Computed values

(001) PdNi surface in C2/m, no. 12, film thickness 4.3 Å by PBEsol -> electronic density of states near the Fermi level (within about 0.2 eV) 1.682 states/eV per atom, spin polarization near E_F -68.69 %, max. atomic spin moment m_s 0.803 μ_B